{"formula": "Co2ZrGe", "sg": "Pnma", "xc": "r2SCAN meta-GGA", "net spin moment [μB/atom]": 0.00}
{"formula": "(011) Na2Y2B2TeO10 surface", "sg": "P21/c", "xc": "r2SCAN meta-GGA", "surface energy σ [J/m2]": 0.95}
{"formula": "BaAl2Se4", "sg": "I-4", "xc": "r²SCAN+rVV10", "modulus of rigidity (G) [GPa]": 16, "Young's modulus E [GPa]": 42}
{"formula": "GeAs", "sg": "C2/c", "xc": "r2SCAN meta-GGA", "volumetric mass density [g cm⁻³]": 4.57, "ΔE vs. competing phases [meV per atom]": 6, "cohesive energy E_c [eV/atom]": 3.43, "measured": "GeAs (tetragonal high-pressure phase (distorted NaCl), quenched, I4mm): density 6.1 g/cm³ (X-ray density)"}
{"formula": "SnSbSe2S2", "sg": "P-3m1", "xc": "r²SCAN+rVV10", "cell volume per atom [Å3/atom]": 24.9}
{"formula": "LaTa8C8", "sg": "Cmmm", "case": "(010) surface", "xc": "r2SCAN meta-GGA", "surface energy σ [J/m2]": 0.76}
{"formula": "Ra3Ge2Si2Se", "sg": "Pnma", "xc": "r²SCAN+rVV10", "theoretical bandgap energy [eV]": 1.58}
{"formula": "Lu2(CN2)3", "sg": "C2/m", "case": "temperature: 1600", "xc": "PET-MAD", "thermal expansion anisotropy (α_max − α_min along the cell axes) from 300 K to 1600 K in MD with a universal potential [10⁻⁶/K]": 11.4}
{"formula": "LaC7", "sg": "C2/m", "xc": "r²SCAN+D4", "cell volume per atom [Å3/atom]": 11.1}
{"formula": "(10-1) PaOBr3 surface", "sg": "C2/m", "xc": "r²SCAN+rVV10", "surface energy σ [J/m2]": 0.13}
{"formula": "NiCuSb2", "sg": "Pmma", "xc": "r2SCAN meta-GGA", "net spin moment [μB/atom]": 0.00}
{"formula": "Sc2PdSn", "sg": "Fm-3m", "xc": "PBEsol, with faces that a learned potential relaxed and DFT didn't", "nanoparticle formation energy ΔE_f at a size of 5 nm, using slab models relaxed only with a machine-learned interatomic potential [eV/atom]": -0.575}
{"formula": "RhPdCu2ZnAl3", "sg": "P4/nmm", "xc": "r2SCAN meta-GGA", "theoretical bandgap energy [eV]": 0.00}
{"formula": "Cu3Ga3Si5P8S4", "sg": "I-4", "xc": "a calculation of effective masses (r²SCAN on HSE06's structure, without spin-orbit coupling)", "magnitude of the exchange splitting of the valence band edge [eV]": 0.00}
{"formula": "SrCaO2", "sg": "R-3m", "xc": "DD-r²SCANH with spin-orbit coupling", "theoretical bandgap energy [eV]": 6.28}
{"formula": "CdSi12O24", "sg": "Pm", "xc": "r2SCAN meta-GGA", "theoretical bandgap energy [eV]": 3.49}